DFT results

formula  case  functional  remark  trap energy E_T − E_V for the +2/+1 transition, with E_V of 4H-SiC [eV]  ε(+2/+1) relative to the conduction band minimum of 4H-SiC, measured downward [eV]  Fermi level above the amorphous SiO2 VBM at which charge states +2 and +1 have equal formation energy [eV]  depth of the (+2/+1) defect level below the conduction band edge of amorphous SiO2 [eV]  trap energy E_T − E_V for the +1/0 transition, with E_V of 4H-SiC [eV]  ε(+1/0) relative to the conduction band minimum of 4H-SiC, measured downward [eV]
C vacancy near the interface of nitrided SiO2 on the polar faces of 4H-SiC  6.4 Å into the 4H-SiC from interface 1, the Si face, (0001), of 4H-SiC against nitrided SiO2, at a site bonded to 4 Si  HSE06 hybrid DFT  one site in one model; this method missed its lab check  1.44  1.69  3.93  3.55  1.51  1.63